Crystal & Symmetry & Case & Method & Remark & Result \\
\hline
SnGe3Si2N8 & Pm & +3.6% biaxial strain in the (001) plane, other dimensions held & SevenNet-l3i5 (machine-learned potential) & - & elastic strain energy 32.81 meV atom⁻¹; direction-averaged in-plane stress σ_ip (positive for tension) 11.10 GPa \\
orthorhombic Ba₂ZnAsBi & Ima2 & +2.4% [100] uniaxial strain & MACE-MPA-0 (machine-learned potential) & - & elastic strain energy 3.151 meV atom⁻¹; uniaxial stress (+ tensile, − compressive) 1.180 GPa \\
tetragonal GaAl₂As₃ & I4̄m2 & +1% [001] uniaxial strain & PET-MAD-S 1.6 (machine-learned potential) & - & elastic strain energy 0.521 meV atom⁻¹; uniaxial stress (+ tensile, − compressive) 0.731 GPa \\
monoclinic SnSi₅ & C2/m & biaxially strained by +3% in the (100) plane & GFN1-xTB (tight binding) & - & elastic strain energy 18.93 meV atom⁻¹; direction-averaged in-plane stress σ_ip (positive for tension) 4.174 GPa \\
trigonal In₃Ga₃P₅As & P3m1 & shear strain of +1.5% between the [11̄00] and [0001] directions & PET-MAD-S 1.6 (machine-learned potential) & - & elastic strain energy 0.529 meV atom⁻¹; shear stress component 0.468 GPa \\
monoclinic GaAl₃AsSb₃ & Cm & biaxially strained by +2% in the (100) plane & LDA & - & elastic strain energy 8.439 meV atom⁻¹; direction-averaged in-plane stress σ_ip (positive for tension) 2.409 GPa \\
Ni6GaBi & Pmm2 & +1.5% biaxial strain in the (010) plane & PET-OMat-S (machine-learned potential) & - & elastic strain energy 2.888 meV atom⁻¹; direction-averaged in-plane stress σ_ip (positive for tension) 2.681 GPa \\
hexagonal MnNiP & P6̄2m & (0001)-plane biaxial strain: -3.6%, cell clamped out of plane & SevenNet-0 (machine-learned potential) & - & elastic strain energy 42.45 meV atom⁻¹; direction-averaged in-plane stress σ_ip (positive for tension) -18.26 GPa \\
MgZn3O4 & Cm & +2.4% biaxial strain in the (100) plane & PBE & doubtful: it includes the strain energy of another functional's geometry & elastic strain energy -1.825 meV atom⁻¹ \\
orthorhombic TiRu₃O₈ & Immm & biaxially strained by +0.8% in the (001) plane & GFN1-xTB (tight binding) & - & elastic strain energy 1.645 meV atom⁻¹; direction-averaged in-plane stress σ_ip (positive for tension) 2.940 GPa \\
rhombohedral Co₃InSnS₂ & R3̄m & shear strain of +2.25% between the [112̄0] and [0001] directions & PET-OMat-S (machine-learned potential) & - & elastic strain energy 1.458 meV atom⁻¹; shear stress component 1.317 GPa \\
21R-silicon carbide & R3m & +0.75% [0001] uniaxial strain & Vashishta (force field) & - & elastic strain energy 0.649 meV atom⁻¹; uniaxial stress (+ tensile, − compressive) 2.697 GPa \\
trigonal CSi₃ & P3m1 & biaxially strained by +1% in the (0001) plane & Tersoff (force field) & - & elastic strain energy 1.522 meV atom⁻¹; direction-averaged in-plane stress σ_ip (positive for tension) 1.693 GPa \\
In2PAs & F-43m & -0.8% biaxial strain in the (001) plane & GFN1-xTB (tight binding) & - & elastic strain energy 0.646 meV atom⁻¹; direction-averaged in-plane stress σ_ip (positive for tension) -0.479 GPa \\
rhombohedral Hg₅SSe₄ & R3m & +2% [0001] uniaxial strain & r2SCAN & - & elastic strain energy 2.008 meV atom⁻¹; uniaxial stress (+ tensile, − compressive) 1.146 GPa \\
cubic Rb₂AgSbCl₆ & - & biaxially strained by -2.4% in the (111) plane & PET-MAD-S 1.6 (machine-learned potential) & - & elastic strain energy 3.720 meV atom⁻¹; direction-averaged in-plane stress σ_ip (positive for tension) -0.839 GPa \\